First-principles data

CaCu2Si [R-3m] | DFT-LDA (remark: doubtful: it includes the strain energy of another functional's geometry) | enthalpy of formation -0.33 eV atom⁻¹
Sc4NS(010) slab [C2/m, #12], 10.0 Å thick film | HSE06 hybrid DFT | work function 3.16 eV